First-principles data

With LDA, we obtain for the (112̄0) face of TlGaPAs (P3m1, trigonal) (6.1 Å thick) an electron affinity of 4.86 eV.
Calculations on a neutral interstitial lithium atom (Liᵢ) in CdZnIn₄O₈ (F4̄3m, cubic) (28-site supercell) with GGA-PBEsol yield a largest shift of a host atom of 0.346 Å.